DFT results

LaRhBi3 intermetallic in Pbcm
functional: r2SCAN+rVV10
density of states at the Fermi energy including spin-orbit interaction: 0.42 per eV per atom